First-principles data

According to r²SCAN+rVV10, the reaction Hf(NMe2)4 → C8H23HfN4* + H* (by C-H scission, on the surface's metal atoms; Hf(NMe2)4 = tetrakis(dimethylamido)hafnium) at a full inhibitor layer of aniline (bound by aniline → C6H6N* + ½ H2; 4.0 per nm²), less one molecule per cell, on (2×2)-O/Ru(0001) with 1/4 ML of O at hcp sites (1.76 nm² surface unit cell) has a Bader charge of the reacting Ru atom at the transition state of 0.05 e, a Bader charge of the reacting C atom at the transition state of 0.47 e and a Bader charge of the reacting H atom at the transition state of -0.17 e.